[PET-OMat-S (machine-learned potential)] MgLa2Al7 (P-4m2): C44 = 36.30 GPa, Hill-averaged Poisson ratio = 0.278, speed of sound (longitudinal, polycrystalline) = 5.391 km s⁻¹, polycrystalline transverse sound velocity = 2.991 km s⁻¹, θD from the mean sound velocity = 354.5 K
[PET-OMAD-S (machine-learned potential)] VCuGa2 (P4/mmm): C44 = 79.75 GPa, Hill-averaged Poisson ratio = 0.271, speed of sound (longitudinal, polycrystalline) = 5.410 km s⁻¹, polycrystalline transverse sound velocity = 3.032 km s⁻¹, θD from the mean sound velocity = 425.2 K
[PET-OMat-S (machine-learned potential)] KNaZn2As2 (P-3m1): C44 = 12.38 GPa, Hill-averaged Poisson ratio = 0.210, speed of sound (longitudinal, polycrystalline) = 4.054 km s⁻¹, polycrystalline transverse sound velocity = 2.458 km s⁻¹, θD from the mean sound velocity = 276.3 K
[PET-MAD-S 1.6 (machine-learned potential)] Cu2Si (P-62m): C44 = 20.67 GPa, Hill-averaged Poisson ratio = 0.366, speed of sound (longitudinal, polycrystalline) = 4.994 km s⁻¹, polycrystalline transverse sound velocity = 2.295 km s⁻¹, θD from the mean sound velocity = 336.6 K
[PET-MAD-S 1.6 (machine-learned potential)] SrCd4 (I4/mmm) (remark: doubtful: it relaxed to a cell whose proportions differ from the given one's by over 8%): C44 = 16.65 GPa, Hill-averaged Poisson ratio = 0.384, speed of sound (longitudinal, polycrystalline) = 2.864 km s⁻¹, polycrystalline transverse sound velocity = 1.241 km s⁻¹, θD from the mean sound velocity = 139.5 K
[PET-MAD-S 1.6 (machine-learned potential)] In4Al2N5Sb (P3m1): C44 = 29.21 GPa, Hill-averaged Poisson ratio = 0.357, speed of sound (longitudinal, polycrystalline) = 5.264 km s⁻¹, polycrystalline transverse sound velocity = 2.486 km s⁻¹, θD from the mean sound velocity = 328.8 K
[SevenNet-0 (machine-learned potential)] Zn4CdS3Se2 (I4mm): C44 = 20.65 GPa, Hill-averaged Poisson ratio = 0.360, speed of sound (longitudinal, polycrystalline) = 4.128 km s⁻¹, polycrystalline transverse sound velocity = 1.933 km s⁻¹, θD from the mean sound velocity = 238.6 K
[GFN1-xTB (tight binding)] Be3MgSeTe3 (R3m): C44 = 35.63 GPa, Hill-averaged Poisson ratio = 0.271, speed of sound (longitudinal, polycrystalline) = 5.356 km s⁻¹, polycrystalline transverse sound velocity = 3.001 km s⁻¹, θD from the mean sound velocity = 356.0 K